DFT results

compound & space group & system & method & formation enthalpy [eV] \\
\hline
ZnSnSi$_{2}$O$_{7}$ & C2/c & neutral Zn-on-Sn antisite (Zn$_\text{Sn}$), 44-site supercell, all Δμ = 0 relative to the elemental phases & PET-OMat-S (machine-learned potential) & 4.32 \\